Fe₂PdNi₂(1 0 0) surface (P4/mbm) (13.5 Å slab) was studied in PBEsol, where its net magnetization equals 1.50 μB per atom. Within PBEsol, Fe₇Co₂(101̄0) surface (P3̄m1) (6.9 Å slab) is found to have a net magnetization of 2.41 μB per atom. MgSc₂MnO₆(112̄0) surface (R3̄) (5.3 Å slab) was studied in r2SCAN, where its net magnetization equals 0.30 μB per atom. Within HSE03, a (100)-oriented film of YMn₂GeSi (thickness of about 8 Å, with substitution of the outermost Mn by Cr) is found to have a net magnetization of 1.42 μB per atom. The (11-20) surface of Ru2CoNi (P-6m2) (6.5 Å film) was studied in r2SCAN, where its net magnetization equals 0.79 μB per atom. Mn₂Co₃Al (Cmmm) was studied in optB88-vdW, where its net magnetization equals 1.34 μB per atom. Within r²SCAN+SOC, Pd₅Ni₂(1 0 0) surface (I4/mmm) (4.0 Å slab) is found to have a net magnetization of 0.53 μB per atom. The (10-11) surface of Nb7Fe6 (R-3m) (4.2 Å film) was studied in PBEsol, where its net magnetization equals 0.53 μB per atom. SrCo₂Ga₂(1 0 0) surface (I4/mmm) (6.2 Å slab) was studied in HSE06, where its net magnetization equals 0.60 μB per atom. The (010) surface of W2MoVO8 (Cmm2) (6.8 Å film) was studied in HSE06, where its net magnetization equals 0.08 μB per atom. MnCo₄Al₅(1 1 0) surface (P4/mmm) (6.0 Å slab) was studied in PBEsol, where its net magnetization equals 0.31 μB per atom. CuFeSb(112̄0) surface (R3m) (8.1 Å slab) was studied in HSE06, where its net magnetization equals 1.09 μB per atom.